| Formula | Space group | Method | Remark | Formation energy [eV per atom] |
|---|---|---|---|---|
| ordered PbSe0.25S0.75 | Cmmm | SevenNet-0 (machine-learned potential) | - | -0.55 |
| Ca3FeNb2O9 | P-3m1 | r2SCAN+rVV10 | doubtful: it includes the strain energy of another functional's geometry | -2.92 |